First-principles data

## initially bare Cu(110), after adsorbing 16.7 O per nm², 0.72 nm² cell
r2SCAN+rVV10 results
remark: a rebuilt layer, which a real surface needn't reach; from a provisional projection; r2SCAN+rVV10's magnetism here may be an artefact
mean oxygen–copper ICOHP for added oxygen that is 4-fold coordinated by copper and sits over 0.6 Å below at least one of those atoms: -2.27 eV
mean ICOBI per O–Cu bond for added O coordinated to 4 Cu and lying more than 0.6 Å below at least one of them: 0.27